SrGe7N10 (space group No. 7) by r2SCAN+rVV10 → D_calc 4.92 g cm⁻³, decomposition energy (negative if stable) 42 meV atom⁻¹, cohesive energy of the solid 4.67 eV/atom
Ba3Ta4O12 (space group No. 229) by HSE06 → D_calc 8.39 g cm⁻³, decomposition energy (negative if stable) 46 meV atom⁻¹
GdCd3 (space group No. 194) by r²SCAN → D_calc 8.68 g cm⁻³, decomposition energy (negative if stable) -8 meV atom⁻¹, cohesive energy of the solid 2.11 eV/atom, electronic DOS g(EF) 0.45 per eV per atom
TaNbW (space group No. 42) by r²SCAN → D_calc 14.73 g cm⁻³, decomposition energy (negative if stable) 45 meV atom⁻¹, cohesive energy of the solid 7.48 eV/atom, electronic DOS g(EF) 0.93 per eV per atom